CdMnSi (P4/nmm) / PBEsol / DOS near EF (about ±0.4 eV) 0.486 states/eV per atom / maximum spin magnetic moment on a single atom 1.847 Bohr magnetons
cubic As1 Na1 Rh1 (P213), fixed SrRhAs cell / WC / DOS near EF (about ±0.4 eV) 0.624 states/eV per atom